First-principles data

Calculations on HfZr4N (C2/c, monoclinic) with r²SCAN yield an enthalpy of formation of -0.67 eV/atom. With r²SCAN+rVV10, we obtain for ordered Sr0.75Ca0.25HfO3 (Pm, monoclinic) an enthalpy of formation of -3.71 eV/atom. Calculations on Ni3Rh2 (Immm, orthorhombic) with OFR2 yield an enthalpy of formation of 0.06 eV/atom. Calculations on RbY3Pt8 (R3m, rhombohedral) with GGA-PBEsol yield an enthalpy of formation of -0.82 eV/atom. Calculations on Ga2Ti7O6 (C2/m) with r²SCAN yield an enthalpy of formation of -2.36 eV/atom. Calculations on BiCu3S4 (Pmn21, orthorhombic) with r²SCAN yield an enthalpy of formation of -0.29 eV/atom. With r²SCAN+rVV10, we obtain for NaLa2TaO6 (P21/c) an enthalpy of formation of -3.42 eV/atom. Calculations on OsSi (Pm-3m) with DFT-LDA yield an enthalpy of formation of -0.40 eV/atom. Experimentally, OsSi (P213) has a formation enthalpy of -65.2 kJ/mol (298 K). Calculations on PbGe2O6 (P-31m, trigonal) with r²SCAN yield an enthalpy of formation of -1.54 eV/atom. Calculations on Sc2SnTe4 (C2/m) with r²SCAN+rVV10 yield an enthalpy of formation of -1.06 eV/atom. With r²SCAN, we obtain for FeGe (C2/m) an enthalpy of formation of 0.03 eV/atom. With r²SCAN, we obtain for CaZn (Cmcm) an enthalpy of formation of -0.26 eV/atom.